Computed values

Formula, Symmetry, System, Theory, Remark, Result
O4SnZr, "Cmmm, #65", -, r²SCAN, -, mean atomic volume 12.6 A^3/atom
Ga5P2As2Sb, Imm2, -, PET-OMAD-S (machine-learned potential), without LO-TO splitting, highest phonon wavenumber at q = 0 (without LO–TO splitting) 342 1/cm
GeIrMo, "F-43m, #216", -, DFT-LDA, -, mean atomic volume 16.7 A^3/atom
GeSi2, "P-3m1, #164", -, Tersoff (force field), -, mean atomic volume 20.8 A^3/atom
PtNi4, I4/m, "-4.5% uniaxial strain along [110], other dimensions held", GGA-PBEsol, -, N(E) within ~0.2 eV of E_F 1.419 states/eV per atom; DOS spin polarization near E_F -69.24 %; maximum spin magnetic moment on a single atom 0.657 Bohr magnetons; E_strained − E_unstrained 30.10 meV/atom; uniaxial tensile stress (negative in compression) -20.21 GPa
AsLa2Te, "P4/mmm, #123", keeping the La2AsSe lattice, r²SCAN, -, mean nearest-neighbour distance 3.071 Å; average Te-site bond length (6 nearest neighbors) 3.072 Å
CdHg2MgS4, "Cm, #8", -, r²SCAN, -, mean atomic volume 25.0 A^3/atom
CsCoO2, P4/nmm, -, r²SCAN, not the ground state; doubtful, m_e* 4.22 m₀
CuMo2O8Y, "P-1, #2", -, DSH, -, theoretical smallest direct gap 2.636 eV
MgHg3SeTe3, R3m, +1.6% biaxial strain in the (0001) plane, SOGGA, -, theoretical band-gap energy 0.00 eV
MgS, "P42/mnm, #136", -, DFT-LDA, -, theoretical band-gap energy 3.31 eV
HKS, "P21/m, #11", -, evGW0@r2SCAN, -, theoretical smallest direct gap 6.234 eV